When β-Ga2O3 (space group C2/m) is calculated with r2SCAN, the top of the phonon bands (170-site supercell, without LO-TO splitting) is 809 cm-1.
When Mo(C₆H₆)₂ precursor or gas species adsorbed on hydroxylated anatase TiO₂(001), terminal OH site density 4.7/nm² (not dissociated, surface concentration 0.78E14 cm-2) is calculated with r²SCAN+rVV10 (remark: the gap nearly closes, so it's sensitive to the cell and method; the real surface's reconstruction is left out), the shortest nonbonded distance from adsorbate H to surface Ti is 3.14 Å and the largest change in Mo-C bond length on adsorption is 0.018 Å.
When substitutional N at the O site in low-density amorphous InGaZnO₄ (ρ = 5.53 g/cm³) (Fermi level at E_c, reference states 1/2 N₂ and 1/2 O₂, first shell of the O site before defect formation: Zn 1.82 Å, Ga 1.90 Å, In 2.21 Å, In 2.49 Å) is calculated with HSE06 (relaxed in HSE06) (remark: a learned potential made the glass; not checked against measurements, and a related check on crystals missed; one site in one model), the formation energy (charge +1) is 6.49 eV, the formation energy (charge 0) is 4.69 eV and the formation energy (charge -1) is 3.45 eV.
When an O atom (in O4Ru; bonded to Ru, and to Si of the surface) of reacted RuO4 (turned into CH3O4Ru (with CH3 from the slab, on Si)) on amorphous SiO2 with 2.1 OSiMe3 and 2.1 OH per nm² (coverage 0.69 × 10¹⁴ cm⁻²) is calculated with HSE06 ΔSCF on r²SCAN+rVV10 geometries (remark: its lab check passed, but had no case like this; one small patch, and a learned potential made the glass; the surface is metastable, as it has a lower form; other products may be lower), the core-level O 1s binding energy (from the vacuum level of the adsorbate-free surface, calibrated to one measured line) is 536.41 eV and the core-level O 1s binding-energy shift (relative to the substrate's own line) is -1.13 eV.
When Pd₂SrGe₂ (space group I4/mmm) (after r2SCAN structural relaxation) is calculated with PBEsol, the ballistic conductance per area (across the (001) plane) is 0.623 ×10¹⁵ S/m², the ballistic conductance per area (across the (100) plane) is 0.688 ×10¹⁵ S/m², the ballistic conductance per area (across the (110) plane) is 0.661 ×10¹⁵ S/m², the ballistic conductance per area (across the (101) plane) is 0.693 ×10¹⁵ S/m² and the ballistic conductance per area (across the (111) plane) is 0.677 ×10¹⁵ S/m².
We ran HSE06 on a vacancy on the Ga sublattice in zinc-blende GaP (space group F4̄3m) (charge -2, spin 1/2, about C3v symmetry, nucleus: Ga with 4 P at 2.36 to 2.37 Å, 5.93 Å from the atom with the most spin, mean of 3 alike) and found that its net spin on the atom (in its Voronoi cell) is 0.007 electrons, its net s spin on the atom (in its PAW sphere) is 0.001 electrons, its net p spin on the atom (in its PAW sphere) is 0.005 electrons and its net d spin on the atom (in its PAW sphere) is 0.001 electrons.
We ran rev-vdW-DF2//r²SCAN+rVV10 on the reaction SiH2Cl2(g) → SiH2Cl* + Cl* (dissociative adsorption) at the two atoms of one dimer (bare Ge and bare Ge) on otherwise chlorine-terminated Ge(001) 2x1 surface (cell cross-section 2.56 nm² parallel to the surface) (remark: r2SCAN+rVV10 missed its lab check on barriers) and found that its activation barrier (from the adsorbed state) is 0.73 eV, its transition-state energy (relative to the separated reactants) is 0.06 eV, its reverse barrier is 1.12 eV and its overall barrier (largest rise from any state to a later one) is 0.73 eV.
We ran PBE0-D3(BJ)//ωB97X-D3(BJ) on the product complex of the gas-phase ligand exchange Mo(CH2CHCH2)Cp(CO)2 + SiH2Cl2 → MoCpCl(CO)2 + SiH2ClCH2CHCH2 (singlet state) (remark: not checked against measurements) and found that its enthalpy at 298 K relative to the separated reactants is 14.4 kJ/mol.
We ran r2SCAN on 4H-SiC (space group P6₃mc) in which N replaces 2.78% of the Si atoms (1.3×10²¹ cm⁻³) (periodic supercell, dopant charge state q = 0, k site next to 4 C, undoped r2SCAN cell parameters, site point group C_s, SOC not included) (remark: not checked against measurements; another form is close in energy, and other methods may prefer it; the valence band edge is ill-defined) and found that its shift on doping of the lowest level into which the valence band edge splits (minority spin) is -0.328 eV, its spectral weight of the lowest level into which the valence band edge splits (minority spin) is 17 %, its shift on doping of the second-lowest level into which the valence band edge splits (minority spin) is 0.004 eV, its spectral weight of the second-lowest level into which the valence band edge splits (minority spin) is 48 %, its shift on doping of the third-lowest level into which the valence band edge splits (minority spin) is 0.617 eV and its spectral weight of the third-lowest level into which the valence band edge splits (minority spin) is 24 %.
We ran r²SCAN with semicore states on an O atom (bonded to 1 In and 2 Ga at 1.82 to 2.28 Å) in amorphous oxide of In and Ga in the atomic ratio 1:1 (defect-free, melt-quenched sample 4) (remark: such values missed their lab check; a learned potential made the glass) and found that its quadrupole coupling C_Q of ¹⁷O is 5.89 MHz.
When the N-H pair (N_O–Hᵢ) in monoclinic ZrO₂ (charge +1, spin 1/2, on the O site with 3 Zr at a mean 2.09 Å, about C1 symmetry, nucleus: Zr with 6 O at 2.05 to 2.23 Å and 1 N at 2.37 Å, 2.37 Å from the atom with the most spin) is calculated with PBEsol on HSE06 geometries (remark: this charge is never the stable one), the quadrupole coupling eQVzz/h of ⁹¹Zr is -35.6 MHz and the net spin on the atom (in its Voronoi cell) is 0.008 electrons.
We ran ωB97M-V//ωB97X-D3(BJ) on the gas-phase dissociation AlMe(AsH3) → AlMe + AsH3 (remark: not checked against measurements) and found that its bond dissociation energy at 0 K is 0.07 eV.
When the reaction GeH4(g) + Cl* → GeH3* + HCl(g) (exchange with a surface group; the two bonds swap partners) at a surface Si atom on Cl-covered Si(111) (1.15 nm² cell) is calculated with r²SCAN+rVV10 (remark: its k-points omit Γ, so the gap may be too wide), the highest occupied level of the slab (before the step, relative to vacuum) is -6.01 eV, the lowest unoccupied level of the slab (before the step, relative to vacuum) is -4.82 eV and the highest occupied level of the slab (after the step, with any gaseous product gone, relative to vacuum) is -5.83 eV.
We ran scalar-relativistic r²SCAN on an isolated Sr⁰–In⁰ atom pair (lowest electronic state found, positive when In carries the partial positive charge) and found that its dipole moment (2.2 Å apart) is -2.84 D, its dipole moment (2.4 Å apart) is -3.66 D, its dipole moment (2.6 Å apart) is -4.46 D and its dipole moment (2.8 Å apart) is -5.11 D.
When an isolated B⁰–Sc⁰ atom pair (lowest of the calculated electronic states) is calculated with scalar-relativistic r²SCAN, the highest occupied orbital energy (1.4 Å apart) is -3.81 eV, the highest occupied orbital energy (1.5 Å apart) is -3.41 eV, the highest occupied orbital energy (1.6 Å apart) is -3.12 eV and the highest occupied orbital energy (1.8 Å apart) is -3.99 eV.
When a substitutional Fe impurity at the Zn site in zinc-blende ZnTe is calculated with HSE06 (remark: this method missed its lab check), the highest stable charge is 0.00 e and the lowest stable charge is -1 e.
We ran HSE06 ΔSCF on r²SCAN geometries on an In atom (with a share of the trapped electrons; neighbours O at 2.13, 2.17, 2.39 and 2.42 Å; nearest metal Zn at 2.63 Å; 2.0 Å from the defect) at an O vacancy (charge 0; the missing O was bonded to 3 In and 1 Zn; nearest metals Zn at 1.5 Å, In at 2.0 Å, In at 2.4 Å, In at 2.7 Å and In at 3.4 Å) in amorphous indium gallium zinc oxide with an atomic ratio of In:Ga:Zn = 3:1:2 (remark: not checked against measurements; a learned potential made the glass; includes a lasting rearrangement of the glass) and found that its core-level In 3d binding-energy shift (relative to its element's mean in the defect-free film) is -0.51 eV.
When a Rh interstitial defect in monoclinic HfO₂ (space group P2₁/c) (total magnetization (μB): 0 for q = +3, 1 for q = +2) is calculated with HISS (remark: a lower electronic state was found; an unsure charge correction; such values missed their lab check), the vertical emission energy if radiative (electron capture at charge +3) is 2.41 eV.
When the gas-phase reaction [Sc(NHMe)3]2 → 2 Sc(NHMe)3 is calculated with a collision-limit estimate on r²SCAN-D4//PBE0-D3(BJ) (remark: not checked against measurements), the log10 of an upper bound on the high-pressure rate constant in s⁻¹ (200 °C) is -6.6, the log10 of an upper bound on the high-pressure rate constant in s⁻¹ (300 °C) is -1.9 and the log10 of an upper bound on the high-pressure rate constant in s⁻¹ (400 °C) is 1.3.
When the reaction Rh(acac)(CO)2* → Rh(CH3C(O)CHC(CH2)O)(CO)2* + H* on Rh(111) (acac: acetylacetonate) is calculated with harmonic transition-state theory on RPBE//rev-vdW-DF2, the log10 of the forward rate constant in s⁻¹ (200 °C) is 9.7, the log10 of the forward rate constant in s⁻¹ (300 °C) is 10.3, the log10 of the forward rate constant in s⁻¹ (400 °C) is 10.7, the log10 of the backward rate constant in s⁻¹ (300 °C, per site at unit coverages) is 7.0 and the log10 of the reaction probability per collision from the gas (300 °C) is -3.3.
We ran transition-state theory on optB88-vdW//r²SCAN+rVV10 on the reaction Ru(PhEt)(Et-chd) → Ru(PhEt)* + Et-chd* (Ru(PhEt)(Et-chd) = (1-ethyl-1,4-cyclohexadiene)(ethylbenzene)ruthenium) at a full inhibitor layer of pyridine (bound by pyridine → pyridine*; 2.5 per nm²), less one molecule per cell, on bare Ru(0001) (1.57 nm² cell, gas at 10 Pa) (remark: not checked against measurements; from a constrained structure, not a true saddle; the top may be a constrained point on the way into the layer; with estimated vibrations) and found that its Arrhenius activation energy of the reaction from the adsorbed state (250 °C) is 0.45 eV, its log10 of the rate constant of the reaction from the adsorbed state in s⁻¹ (250 °C) is 8.7, its log10 of the reverse rate constant in s⁻¹ (250 °C) is -3.0 and its log10 of the reaction probability per collision (250 °C) is 0.0.
We ran r²SCAN+rVV10 on Ga/Ta co-substituted anatase TiO₂ with 1 Ga and 1 Ta on the Ti sublattice per 16 f.u. (lowest-energy ordering found, stress-free Pmm2 structure) (remark: not checked against measurements) and found that its mean bond length of Ti is 1.946 Å, its effective coordination number of Ti is 5.9, its mean bond length of Ga is 1.967 Å, its effective coordination number of Ga is 5.9, its mean bond length of Ta is 1.967 Å and its effective coordination number of Ta is 5.9.
We ran ωB97M(2) with measured sublimation enthalpies on the reaction Mo(PhMe)2(g) + 7 N2H4(g) → Mo(s) + 14 HCN(g) + 15 H2(g) (remark: the same calculation in ωB97M-V missed its lab check) and found that its reaction enthalpy at 298 K is 10.59 eV.
We ran B2GP-PLYP-D3(BJ)//ωB97X-D3(BJ) on H atom elimination from H₂S upon gas-phase electron capture to leave the SH⁻ anion (remark: not checked against measurements) and found that its thermochemical threshold energy at 0 K is 1.55 eV.